DFT results

Mo₂RhAg in Pmmm / DFT-HSE06 / enthalpy of formation 0.27 eV per atom
ScInGaN₃ in P3m1, at p = 6 GPa / DFT-PBEsol / calculated minimum direct energy gap 1.915 eV
ScPdSi in P6₃/mmc / DFT-PBEsol / stiffness matrix element C44 60.32 GPa / polarization-averaged intraband plasma energy 5.231 eV / in-plane Drude plasma frequency 4.018 eV / Drude plasma energy ħω_p along the c axis 7.057 eV / ⟨ρλ⟩ (orientational average) 11.47 10⁻¹⁶ Ω m² / in-plane ρλ product 19.40 10⁻¹⁶ Ω m²
CaMg₂H₆ in P4/mmm / r2SCAN+D3(BJ)-ATM / lowest optical-branch frequency at the BZ center (negative for an imaginary mode) 162.4 cm⁻¹ / average electronic part of the relative permittivity 3.535 / long-wavelength index of refraction (isotropic average) 1.880 / birefringence Δn (n_e − n_o) -0.115
Hg₂Zn₂Se₃Te in Cm, (001) plane strained biaxially by +1.2% / Stillinger-Weber (force field) / mean atomic volume 27.1 Å^3/atom
Zr₂GaN in P6₃/mmc / DFT-PBEsol / stiffness matrix element C33 254.9 GPa / stiffness matrix element C44 111.3 GPa / Poisson's ratio (Hill) 0.246 / longitudinal sound speed in the polycrystalline material 6.391 km s⁻¹ / polycrystalline transverse sound velocity 3.708 km s⁻¹ / elastic Debye temperature θ_D 488.8 K
ZnLaLuSiO₆ in R3 / DFT-PBEsol / lowest optical-branch frequency at the BZ center (negative for an imaginary mode) 123.2 cm⁻¹ / average electronic part of the relative permittivity 4.660 / long-wavelength index of refraction (isotropic average) 2.159 / birefringence Δn (n_e − n_o) -0.060
In₄Ga₂Sb₅As in P3m1 / DFT-r2SCAN (remark: without LO-TO splitting) / highest Γ-point phonon frequency 240 cm⁻¹